DFT results

Crystal, Space group, Case, Theory, Remark, Isotropic component of the tin-119 hyperfine tensor [MHz], Anisotropic part (A∥ − a)/2 of the ¹¹⁹Sn hyperfine interaction [MHz]
rutile SnO2, P42/mnm, "N on O's site next to Sb on Sn's site, charge +1, spin 1/2, about Cs symmetry, nucleus: Sn with 5 O at 2.02 to 2.07 Å and 1 N at 2.14 Å, 2.14 Å from the atom with the most spin", r²SCAN on HSE06 geometries, the isotropic part lacks core polarization, 243, 9.09
β-Ga2O3, "C2/m, #12", "defect pair of Li on the Ga site and Sn on the Ga site (LiGa–SnGa), charge +1, spin 1, on the Ga site with 4 O at a mean 1.84 Å and the Ga site with 6 O at a mean 2.00 Å, about Cs symmetry, nucleus: Sn with 6 O at 2.01 to 2.12 Å, part of the defect, 4.49 Å from the atom with the most spin", HSE06, the isotropic part lacks core polarization, 4.07, -0.18